Simulation summary

Crystal	Symmetry	Theory	Result
Co₄HfY	F4̄3m	DFT (r2SCAN)	mean Bader basin volume (Y) 13.5 Å³; mean Bader basin volume (Hf) 14.8 Å³; mean Bader basin volume (Co) 14.6 Å³
Ga₂Ag₅Mg₂	C2/c	DFT (r2SCAN)	mean Bader basin volume (Mg) 6.6 Å³; mean Bader basin volume (Ag) 21.5 Å³; mean Bader basin volume (Ga) 20.1 Å³
GeNTe	C2/m	r2SCAN+rVV10	mean Bader basin volume (Ge) 21.5 Å³; mean Bader basin volume (N) 19.2 Å³; mean Bader basin volume (Te) 38.5 Å³
Al₉Rh₃Ca₂	C2/c	DFT (r2SCAN)	mean Bader basin volume (Ca) 13.1 Å³; mean Bader basin volume (Rh) 35.0 Å³; mean Bader basin volume (Al) 11.7 Å³